r2SCAN run on IO₁₂Y₆ in R3̄ finished: NN I–O separation = 2.01 angstrom, NN Y–O separation = 2.20 angstrom
r2SCAN run on LaNbSi in P4/nmm finished: NN Nb–Si separation = 2.71 angstrom, NN La–Si separation = 3.11 angstrom